compound & symmetry & system & method & result \\
\hline
Sr4In2PN & No. 38 & uniaxial strain ∥ [100]: -1% & PBE & a-axis length 5.503 Å; unit-cell parameter b 3.941 Å; c-axis lattice parameter 22.45 Å; D_calc 4.264 g/cm3; mean distance to the closest neighbouring atom 2.845 Å; minimum distance from P to its nearest neighbors 2.877 Å \\
Cr4PtSi (chromium platinum silicide) & No. 49 & - & PBE & a-axis length 5.643 Å; unit-cell parameter b 5.692 Å; c-axis lattice parameter 4.933 Å \\
intermetallic Mn2CoNi & No. 47 & (100)-plane biaxial strain: +0.75% & PBE & a-axis length 2.509 Å; unit-cell parameter b 3.581 Å; c-axis lattice parameter 5.061 Å; D_calc 8.308 g/cm3; mean distance to the closest neighbouring atom 2.504 Å; minimum distance from Ni to its nearest neighbors 2.509 Å \\
InAlO3 & P63/mmc & at 1.5 GPa & PBEsol & a-axis length 3.248 Å; c-axis lattice parameter 11.88 Å; D_calc 5.810 g/cm3; mean distance to the closest neighbouring atom 1.935 Å; minimum distance from Al to its nearest neighbors 1.875 Å; distance from aluminum to the furthest atom in its first coordination sphere 1.879 Å \\
Pt4Zn3Ge3 & P2/m & - & PBE & a-axis length 5.375 Å; unit-cell parameter b 4.241 Å; c-axis lattice parameter 7.461 Å; D_calc 11.66 g/cm3; mean distance to the closest neighbouring atom 2.552 Å; lattice parameter β (conventional cell) 90.16 degrees \\
BST50 & No. 123 & uniaxial strain ∥ [001]: -0.75% & PBE & a-axis length 3.990 Å; c-axis lattice parameter 7.901 Å; D_calc 5.501 g/cm3; mean distance to the closest neighbouring atom 2.140 Å; minimum distance from Ba to its nearest neighbors 2.821 Å; distance from barium to the furthest atom in its first coordination sphere 2.850 Å \\
SiGe & No. 9 & (010)-plane biaxial strain: -1% & PBEsol & a-axis length 7.784 Å; unit-cell parameter b 15.79 Å; c-axis lattice parameter 6.737 Å; D_calc 3.956 g/cm3; mean distance to the closest neighbouring atom 2.373 Å; minimum distance from Ge to its nearest neighbors 2.383 Å \\
Bi2SbTe3 & No. 164 & - & r2SCAN & a-axis length 4.755 Å; c-axis lattice parameter 9.965 Å; D_calc 7.850 g/cm3; mean distance to the closest neighbouring atom 3.199 Å; minimum distance from Sb to its nearest neighbors 3.178 Å; distance from antimony to the furthest atom in its first coordination sphere 3.178 Å \\